Calculated properties

According to r2SCAN, a Sc dopant on a Si site in low quartz (silicon(IV) oxide) (total spin moment of 2 μB in the +1 charge state and 1 μB in the 0 charge state, with a metastable structure in the +1 charge state) (remark: the same atoms are lower as another defect; one charge would lose its carrier to a band; this method missed its lab check) has a (0/+) CTL above the VBM of -0.15 eV and a (0/+) CTL below the CBM of 6.76 eV. At the HSE06 level, Ca on Hf's site in monoclinic HfO2 (space group P21/c) (in its lowest form at each charge) (remark: a doubtful state; not checked against measurements) shows a (2-/0) CTL above the VBM of 1.23 eV, a pressure dependence of the (0/-2) level above E_V, d(E_T − E_V)/dP of 9 meV/GPa and a pressure coefficient of the energy separation from the (0/-2) level up to the CBM of -8 meV/GPa. According to HSE06, a F dopant on an O site neighboring a Ga-site vacancy in monoclinic gallium sesquioxide (lowest-energy configuration for each charge state) (remark: not checked against measurements) has a (-/0) CTL above the VBM of 1.21 eV, a pressure dependence of the (0/-1) level above E_V, d(E_T − E_V)/dP of -14 meV/GPa and a pressure coefficient of the energy separation from the (0/-1) level up to the CBM of 60 meV/GPa. At the r2SCAN level, an interstitial H atom in HfSiO4 (hafnium(IV) silicate) (space group I41/amd) (overall spin moment 0 μB when the defect charge is +1, 1 μB when it is 0) (remark: one charge is never the lowest (negative U); this method missed its lab check) shows a (0/+) CTL above the VBM of 5.10 eV and a (0/+) CTL below the CBM of 0.90 eV. According to r²SCAN+rVV10 + SOC, substitutional C at the Se site in a freestanding 2H-WSe2 monolayer under a tensile biaxial strain of 2% (remark: such values missed their lab check) has a (-/0) CTL above the VBM of 0.92 eV, a (-/0) CTL below the CBM of 0.24 eV and a vacuum-referenced (0/-1) charge transition level of -4.24 eV. According to G0W0@r²SCAN + r²SCAN relaxation energies, interstitial P in α-Al2O3 (space group R-3c) (remark: a lower state may be missing; not converged with the cell's size; the host's gap may be too narrow; not checked against measurements) has a (-/+) CTL above the VBM of 6.45 eV and a (3-/-) CTL above the VBM of 7.76 eV. At the r2SCAN level, interstitial Nb in diamond cubic Si (space group Fd-3m) (net spin 1 μB at charge 0 and 0 μB at charge -1) (remark: this method missed its lab check) shows a (-/0) CTL above the VBM of 0.64 eV and a (-/0) CTL below the CBM of 0.13 eV. As measured, Si (Fd-3m) has a defect level below the conduction band of 0.28 eV (single crystal, for Nb, acceptor, interstitial, DLTS). According to HSE06, a B dopant on a Ti site in rutile titanium(IV) oxide (remark: the host's gap is unsure; not checked against measurements) has a (2+/3+) CTL above the VBM of 0.95 eV, a (2+/3+) CTL below the CBM of 2.46 eV, a (-/2+) CTL above the VBM of 0.96 eV and a (-/2+) CTL below the CBM of 2.45 eV. At the r²SCAN with HSE06 band edges level, Ca on Si's site in 3C-SiC (space group F-43m) shows a (0/+) CTL above the VBM of 0.94 eV, a (0/+) CTL below the CBM of 1.28 eV, a (-/0) CTL above the VBM of 1.44 eV and a (-/0) CTL below the CBM of 0.79 eV. At the dielectric-dependent range-separated hybrid r²SCAN level, substitutional defect P_Te in an unsupported 2H-WTe2 sheet one monolayer thick (remark: such values missed their lab check) shows a (0/+) CTL above the VBM of 0.11 eV, a (0/+) CTL below the CBM of 1.79 eV, a vacuum-referenced (+1/0) charge transition level of -5.09 eV, a (-/0) CTL above the VBM of 0.75 eV, a (-/0) CTL below the CBM of 1.16 eV and a vacuum-referenced (0/-1) charge transition level of -4.46 eV. According to HSE06, an As dopant on an O site in Si2ON2 (disilicon dinitride oxide) (space group Cmc21) (remark: a charge may not be stable; the host's gap may be too narrow; not checked against measurements) has a (2+/3+) CTL above the VBM of 0.55 eV, a (2+/3+) CTL below the CBM of 6.05 eV, a (+/2+) CTL above the VBM of 0.77 eV and a (+/2+) CTL below the CBM of 5.82 eV. According to r²SCAN with HSE06 band edges, a N dopant on a Ge site in GeSi3 (space group P-4m2) (chemically ordered alloy) (remark: a charge may not be stable; this method missed its lab check) has a (-/0) CTL above the VBM of 0.82 eV and a (-/0) CTL below the CBM of 0.10 eV. At the HSE06 level, O on P's site in zinc-blende GaP (space group F-43m) (net spin 1 μB at charge 0 and 0 μB at charge -1) shows a (-/0) CTL above the VBM of 1.48 eV and a (-/0) CTL below the CBM of 0.78 eV. At the rev-vdW-DF2 level, the vanadium substitutional V_Zr in free-standing ML 1T-ZrS2 (remark: such values missed their lab check) shows a (0/2+) CTL above the VBM of -0.29 eV, a (0/2+) CTL below the CBM of 1.42 eV and a vacuum-referenced (+2/0) charge transition level of -6.88 eV. At the HSE06 level, a Ru dopant on a Zr site in polar orthorhombic zirconium(IV) oxide (remark: less sure for a partly filled d or f shell; a charge may not be stable; the carriers may be the host's own; the host's gap may be too narrow) shows a (2+/3+) CTL above the VBM of 0.15 eV and a (2+/3+) CTL below the CBM of 5.38 eV. At the HSE06 level, a Sb dopant on a Ta site in LiNbO3-type lithium metatantalate (remark: the carriers may be the host's own; a charge may not be stable; the host's gap is unsure) shows a (0/2+) CTL above the VBM of 0.61 eV and a (0/2+) CTL below the CBM of 4.87 eV. At the DD-RSH-CAM level, an interstitial C atom in Ge4SSe3 (space group P-1) (chemically ordered alloy) (remark: a lower state may be missing; this method missed its lab check) shows a (2-/0) CTL above the VBM of 0.54 eV and a (2-/0) CTL below the CBM of 0.89 eV. At the r2SCAN level, a Ta dopant on a Hf site in HfZrO4 (hafnium zirconate) (space group Pc) (alloy with ordered site occupancies, energetically preferred defect structure taken separately for each charge) (remark: not checked against measurements) shows a (0/+) CTL above the VBM of 3.94 eV, a pressure dependence of the (+1/0) level above E_V, d(E_T − E_V)/dP of 11 meV/GPa and a pressure coefficient of the energy separation from the (+1/0) level up to the CBM of 2 meV/GPa. At the dielectric-dependent range-separated hybrid r²SCAN level, substitutional S at the W site in a freestanding 2H-WS2 monolayer under a tensile biaxial strain of 4% (remark: a charge is only barely stable; such values missed their lab check) shows a (0/+) CTL above the VBM of 0.06 eV, a (0/+) CTL below the CBM of 1.85 eV and a vacuum-referenced (+1/0) charge transition level of -6.11 eV. According to r2SCAN, low-density a-InGaZnO4 (4.75 g/cm³) with interstitial O (local structure when q = 0: peroxide unit, O–Ga/O–Zn = 1.91/2.03 Å for one O and 1.89/2.20 Å for the other) (remark: a learned potential made the glass; not checked against measurements, and a related check on crystals missed; one site in one model) has a (2-/0) CTL above the VBM of 0.73 eV. At the HSE06 level, C on O's site in free-standing monolayer BiOCl (remark: one charge is never the lowest in HSE06 (negative U); such values missed their lab check) shows a (-/0) CTL above the VBM of 2.12 eV, a (-/0) CTL below the CBM of 1.65 eV, a vacuum-referenced (0/-1) charge transition level of -6.05 eV, a (2-/-) CTL above the VBM of 1.75 eV, a (2-/-) CTL below the CBM of 2.02 eV and a vacuum-referenced (-1/-2) charge transition level of -6.43 eV. At the HSE06 level, O_i in a-In2O3 (site that at defect charge 0 hosts a peroxo group, with two O–In bonds of 2.13 and 2.21 Å from one O and two of 2.18 and 2.28 Å from the other) (remark: a learned potential made the glass; not checked against measurements, and a related check on crystals missed; one site in one model) shows a (2-/0) CTL above the VBM of 1.68 eV. According to HSEsol, Mg on Al's site next to interstitial H in wurtzite AlN (space group P63mc) (in its lowest form at each charge) (remark: the pair may not be bound; not checked against measurements) has a (2-/0) CTL above the VBM of 4.02 eV, a pressure dependence of the (0/-2) level above E_V, d(E_T − E_V)/dP of 8 meV/GPa and a pressure coefficient of the energy separation from the (0/-2) level up to the CBM of 35 meV/GPa. According to r²SCAN with HSE06 band edges, a Pd dopant on a La site in hexagonal lanthanum sesquioxide (space group P-3m1) (remark: less sure for a partly filled d or f shell; r2SCAN misplaces the host's 4f levels; a charge may not be stable; the host's gap may be too narrow) has a (2+/3+) CTL above the VBM of 0.82 eV, a (2+/3+) CTL below the CBM of 4.46 eV, a (+/2+) CTL above the VBM of 0.85 eV and a (+/2+) CTL below the CBM of 4.43 eV. According to HSE06, a Gd dopant on a Nb site in B-diniobium pentoxide (space group C2/c) (remark: a charge may not be stable; the host's gap is unsure; 4f levels left out) has a (-/0) CTL above the VBM of 1.14 eV, a (-/0) CTL below the CBM of 3.03 eV, a (2-/-) CTL above the VBM of 1.16 eV and a (2-/-) CTL below the CBM of 3.02 eV. According to r²SCAN+rVV10 on r²SCAN geometries, one excess Ru atom in hydrogenated a-SiCN at 21 at.% H (lowest-energy site per supercell, averaged over supercells) (remark: not checked against measurements; the glass is a bond-switching model; the guest binds to a flaw of the glass in some cells; charge or spin leaves the guest in some cells; inside a band) has a (3+/4+) CTL above the VBM of -1.38 eV and a (+/2+) CTL above the VBM of -0.22 eV. According to r²SCAN+rVV10 with HSE06 band edges, a H dopant on a Se site in 2H-molybdenum(IV) selenide (remark: this method missed its lab check) has a (0/+) CTL above the VBM of 0.38 eV, a (0/+) CTL below the CBM of 1.02 eV, a (-/0) CTL above the VBM of 0.85 eV and a (-/0) CTL below the CBM of 0.54 eV. At the DD-r²SCAN level, Al on C's site next to a vacancy of C in C (space group Fd-3m) (in its lowest form at each charge) shows a (-/0) CTL above the VBM of 1.48 eV, a pressure dependence of the (0/-1) level above E_V, d(E_T − E_V)/dP of 0 meV/GPa and a pressure coefficient of the energy separation from the (0/-1) level up to the CBM of 6 meV/GPa. According to DD-r²SCAN, a Ge dopant on a N site in β-trisilicon tetranitride (N site, CN = 3 (Si), d_avg = 1.73 Å, M = 1 μB (q = 0), 0 μB (q = -1), metastable at q = -1) (remark: one charge is never the lowest (negative U)) has a (-/0) CTL above the VBM of 4.83 eV and a (-/0) CTL below the CBM of 2.12 eV. At the r2SCAN level, an Sb atom inserted into amorphous Si3N4 (lowest-energy site per supercell, averaged over supercells) (remark: not checked against measurements; a learned potential made the glass; the guest binds to a flaw of the glass in some cells) shows a (2+/3+) CTL above the VBM of 0.89 eV, a (+/2+) CTL above the VBM of 0.92 eV, a (0/+) CTL above the VBM of 1.68 eV and a (-/0) CTL above the VBM of 1.95 eV. According to HSE06, Ga on Ti's site in tetragonal BaTiO3 (space group P4mm) (remark: the perfect host is probably unstable at 0 K; the host's gap is unsure; not checked against measurements) has a (-/+) CTL above the VBM of 0.39 eV and a (-/+) CTL below the CBM of 2.98 eV. According to DD-RSH-CAM, a C dopant on a Pb site in Pb2ZrTiO6 (lead zirconate titanate 50/50) (space group R3m) (Wyckoff 3a site, 9-fold coordinated by O, mean neighbour distance 2.77 Å) has a (-/2+) CTL above the VBM of 3.25 eV and a (-/2+) CTL below the CBM of 1.13 eV.